Calculated properties

| crystal | space group | system | functional | remark | result |
|---|---|---|---|---|---|
| Ge3Si2C7 | Cm | biaxially strained by +2.4% in the (100) plane, cell otherwise fixed | DFT-r2SCAN | - | average DOS within approximately ±0.4 eV of the Fermi level 0.168 states/eV per atom |
| Cu2GeTe3 | Cc | - | rev-vdW-DF2 | - | average DOS within approximately ±0.4 eV of the Fermi level 0.249 states/eV per atom |
| Ta2NbP3 | Ima2 | - | r2SCAN+rVV10 | doubtful | average DOS within approximately ±0.4 eV of the Fermi level 0.331 states/eV per atom |
| PdSb2 | Pa-3 | uniaxial strain ε = -2% along [110] | DFT-PBEsol | - | average DOS within approximately ±0.4 eV of the Fermi level 0.332 states/eV per atom; total energy per atom referenced to zero strain 2.114 meV/atom; uniaxial normal stress (compression negative) -1.413 GPa |
| TaWMo2Se8 | P-6m2 | -0.5% biaxial strain parallel to (11-20) | PBE+D3(BJ) | - | average DOS within approximately ±0.4 eV of the Fermi level 0.203 states/eV per atom; total energy per atom referenced to zero strain 0.475 meV/atom; mean biaxial stress (tension positive) -0.646 GPa |
| Au2O3Cl | R-3m | - | WC | doubtful | average DOS within approximately ±0.4 eV of the Fermi level 0.846 states/eV per atom |
| GeC | Pm | +2% strain along [100], no Poisson relaxation | DFT-PBE | - | average DOS within approximately ±0.4 eV of the Fermi level 0.246 states/eV per atom; total energy per atom referenced to zero strain 2.960 meV/atom; uniaxial normal stress (compression negative) 3.856 GPa |
| MnIr2NiAl4 | Cmmm | - | PW91 | - | average DOS within approximately ±0.4 eV of the Fermi level 0.449 states/eV per atom; spin polarization ratio near the Fermi energy -33.11 %; largest on-site spin moment 1.108 Bohr magnetons |
| Nb5Si3 | P63/mcm | -1% biaxial strain in the (11-20) plane | DFT-PBEsol | doubtful: the average over energy may be far from the value at the Fermi level itself, and can even change the other way | average DOS within approximately ±0.4 eV of the Fermi level 0.686 states/eV per atom |
| Ta2WTiO8 | Pm | on the lattice of V2WTiO8 | revTPSS | - | average DOS within approximately ±0.4 eV of the Fermi level 0.448 states/eV per atom |
| Zr2Si6C5Ge3 | P3m1 | - | DFT (LDA) | - | average DOS within approximately ±0.4 eV of the Fermi level 0.247 states/eV per atom |
| VNbO4 | P-421m | in the TaNbO4 lattice | DFT-PBEsol | - | average DOS within approximately ±0.4 eV of the Fermi level 0.430 states/eV per atom; spin polarization ratio near the Fermi energy 86.07 %; largest on-site spin moment 1.397 Bohr magnetons |
| NbZrSi2O8 | I-4m2 | +3.6% strain along [001], no Poisson relaxation | DFT-PBE | - | average DOS within approximately ±0.4 eV of the Fermi level 0.279 states/eV per atom |
| C14 ScFe2 | P63/mmc | - | DFT (LDA) | - | average DOS within approximately ±0.4 eV of the Fermi level 1.145 states/eV per atom; spin polarization ratio near the Fermi energy -5.22 %; largest on-site spin moment 1.224 Bohr magnetons |
| VTaC2 | P-6 | -1.2% biaxial strain parallel to (11-20) | DFT-PBEsol | doubtful: the average over energy may be far from the value at the Fermi level itself, and can even change the other way | average DOS within approximately ±0.4 eV of the Fermi level 0.552 states/eV per atom |
| PbSiCSn | Cm | at p = 1.5 GPa | DFT-r2SCAN | - | average DOS within approximately ±0.4 eV of the Fermi level 0.306 states/eV per atom |
| W3TaSi8 | P2/m | - | RPBE | - | average DOS within approximately ±0.4 eV of the Fermi level 0.226 states/eV per atom |
| Hf4Co7Ge6 | Im-3m | strained +1.5% in shear between [110] and [001] | DFT-PBEsol | - | average DOS within approximately ±0.4 eV of the Fermi level 0.443 states/eV per atom; total energy per atom referenced to zero strain 1.257 meV/atom; shear stress σ_s 1.977 GPa |
| Ta3VC4 | C2/m | C2/m order | DFT (LDA) | - | average DOS within approximately ±0.4 eV of the Fermi level 0.396 states/eV per atom |
| AlB5P6 | Amm2 | at 1.5 GPa | DFT-PBE | - | average DOS within approximately ±0.4 eV of the Fermi level 0.078 states/eV per atom |
| HfZrCN | P2/m | started as P2/m (form 2) | DFT-PBEsol | - | average DOS within approximately ±0.4 eV of the Fermi level 0.240 states/eV per atom; energy relative to the P2/m (form 1) phase -4.350 meV/atom |
| HfZrSi4 | P2/c | on the lattice of HfTiSi4 | DFT-PBEsol | - | average DOS within approximately ±0.4 eV of the Fermi level 0.307 states/eV per atom |
| C14 YOs2 | P63/mmc | - | DFT (LDA) | - | average DOS within approximately ±0.4 eV of the Fermi level 0.913 states/eV per atom |
| LaFeS3 | R3m | at p = 6 GPa | DFT (LDA) | - | average DOS within approximately ±0.4 eV of the Fermi level 0.743 states/eV per atom; largest on-site spin moment 1.730 Bohr magnetons |
| WAl4 | Cm | +0.5% uniaxial strain along [001] | DFT-r2SCAN | - | average DOS within approximately ±0.4 eV of the Fermi level 0.258 states/eV per atom |
| PtNi2 | Cmcm | - | DFT (LDA) | - | average DOS within approximately ±0.4 eV of the Fermi level 1.557 states/eV per atom; spin polarization ratio near the Fermi energy -35.88 %; largest on-site spin moment 0.613 Bohr magnetons; energy relative to the I4/mmm ordering -39.18 meV/atom |
| GaVTe4 | P2/m | uniaxial strain ε = -1.5% along [001] | PBE+D3(BJ) | - | average DOS within approximately ±0.4 eV of the Fermi level 0.604 states/eV per atom; largest on-site spin moment 1.133 Bohr magnetons |
| WRe3O12 | Pmm2 | - | BLYP | doubtful | average DOS within approximately ±0.4 eV of the Fermi level 0.339 states/eV per atom |
| Sn3Pb3P8 | P-6 | at p = 1 GPa | rSCAN | - | average DOS within approximately ±0.4 eV of the Fermi level 0.478 states/eV per atom |
| ordered Mg0.5Cd0.5CuO2 | Pm | Pm ordering, 46% unlike pairs | DFT-r2SCAN | - | average DOS within approximately ±0.4 eV of the Fermi level 0.389 states/eV per atom; spin polarization ratio near the Fermi energy -71.74 %; largest on-site spin moment 0.610 Bohr magnetons |
| NbWMo2S8 | Pmm2 | - | r2SCAN+D3(BJ) | - | average DOS within approximately ±0.4 eV of the Fermi level 0.269 states/eV per atom |
| TiTaNbCo9 | Amm2 | uniaxial strain ε = -4.5% along [001] | DFT-PBE | doubtful: the average over energy may be far from the value at the Fermi level itself, and can even change the other way | average DOS within approximately ±0.4 eV of the Fermi level 1.171 states/eV per atom |